Simulation summary

- SiC in #186, interstitial Ni at the core of the basal 30° Shockley partial dislocation with Si core atoms, 4H polytype, Burgers vector 1/3⟨1-100⟩, line along ⟨11-20⟩, glide plane (0001), core structure: glide set, with its core atoms paired along the line, one defect per 12.3 Å of line: HSE06 on r²SCAN geometries (remark: the same calculation in r2SCAN missed its lab check in Si) binding energy to the dislocation (positive if they attract, Fermi level 0.72 eV above the valence band) 2.21 eV, binding energy to the dislocation (positive if they attract, Fermi level 2.96 eV above the valence band) 1.17 eV
- HCO adsorbed on Ir(111) precovered with 7.8 O per nm², 1.03 nm² cell: rev-vdW-DF2 net Bader charge on the adsorbate -0.19 e, work function change on adsorption -0.21 eV, highest harmonic wavenumber of the adsorbate 2911 cm-1
- bare Mo(110) substrate, ordered monolayer of the sulfonic acid C4H10O3S (R-SO3H → RSO3* + ½ H2, R = butyl), coverage 3.58 molecules nm⁻², 1 per surface cell: optB88-vdW on rev-vdW-DF2 geometries (remark: not checked against measurements) reaction energy per molecule (from the uncoated surface and the gas, negative if favourable) -2.96 eV
- reaction of CuCl with Si2H6 to form Cu(SiH3) and SiH3Cl in the gas phase: CCSD(T)//ωB97X-D3(BJ) (remark: not checked against measurements) reaction enthalpy at 298 K -22.8 kJ/mol